First-principles data

With HSE06+D3(BJ), we obtain for In substituting for Sn (site 1 of 4) in Sn2SSe3 (P3m1) (1 in 12) (remark: doubtful) a theoretical largest spacing between adjacent energy levels near the Fermi level of 1.174 eV.